Calculated properties

## gas-phase ligand exchange Mo(CH2CHCH2)Cp(CO)2 + Al(CH3)3 → Mo(CH3)Cp(CO)2 + Al(CH2CHCH2)(CH3)2
PBE0-D3(BJ)//ωB97X-D3(BJ) results
remark: not checked against measurements
ΔHr(T = 298 K): 158.2 kJ/mol

## formation of In(CH2)(CH3)2 and NH3 from In(CH3)3 and NH2 via gas-phase abstraction
CCSD(T)//ωB97X-D3(BJ) results
ΔHr(T = 298 K): -29.2 kJ/mol